{"compound": "ZrTiTe3Se", "system": "two-dimensional structure", "method": "r2SCAN+SOC", "average DOS within approximately ±0.4 eV of the Fermi level [states/eV per atom]": 0.304}
{"compound": "Mg2Pr", "space_group": "Fd-3m", "method": "PBE", "remark": "doubtful", "average DOS within approximately ±0.4 eV of the Fermi level [states/eV per atom]": 2.311, "spin polarisation in the vicinity of the Fermi level [%]": 61.20}
{"compound": "TiS2", "space_group": "P-3m1", "system": "neutral S interstitial, 27-atom cell", "method": "PBE+D3(BJ)", "average DOS within approximately ±0.4 eV of the Fermi level [states/eV per atom]": 0.309}
{"compound": "HfTi2NbN4", "space_group": "P3m1", "system": "neutral Hf vacancy, 32-atom cell", "method": "PBEsol", "average DOS within approximately ±0.4 eV of the Fermi level [states/eV per atom]": 0.305}